With DFT (PBEsol), we obtain for Mg3HfZr5 [Cm] a mean distance from Zr to its 12 nearest neighbours of 3.159 Å and a mean distance from Hf to its 12 nearest neighbours of 3.155 Å.